DFT results

Formula, Symmetry, Case, Method, Remark, Result
Sr2MgBi2, Cmc21, electrons, HSE06 + spin-orbit coupling, -, highest power factor over relaxation time (300 K) 3.6 ×10¹⁰ W/(m K² s); highest power factor over relaxation time (600 K) 10 ×10¹⁰ W/(m K² s); highest power factor over relaxation time (900 K) 18 ×10¹⁰ W/(m K² s)
La3BO3N2, No. 62, mobile electrons, r2SCAN + spin-orbit coupling, -, highest power factor over relaxation time (300 K) 3.5 ×10¹⁰ W/(m K² s); highest power factor over relaxation time (600 K) 10 ×10¹⁰ W/(m K² s); highest power factor over relaxation time (900 K) 16 ×10¹⁰ W/(m K² s)
Sb2TeSe2, No. 160, mobile electrons, HSE06 + spin-orbit coupling, -, highest power factor over relaxation time (300 K) 6.3 ×10¹⁰ W/(m K² s); highest power factor over relaxation time (600 K) 28 ×10¹⁰ W/(m K² s); highest power factor over relaxation time (900 K) 59 ×10¹⁰ W/(m K² s)
barium silver tin selenide BaAg2SnSe4, No. 23, mobile electrons, r2SCAN + spin-orbit coupling, "The undoped crystal's own electrons and holes change the coefficient by 10 μV/K or more up to 10¹⁸ per cm³ at 600 K and up to 10¹⁹ at 900 K, and the second set's often at heavier doping and lower temperature too. Those values hang on the gap, and on giving electrons and holes the same relaxation time. r2SCAN usually makes a gap too narrow. HSE06 gives these bands a gap of 0.88 eV", "highest power factor over relaxation time (with a coefficient of at least 100 microvolt per K, 300 K) 2.3 ×10¹⁰ W/(m K² s); highest power factor over relaxation time (with a coefficient of at least 100 microvolt per K, 600 K) 11 ×10¹⁰ W/(m K² s)"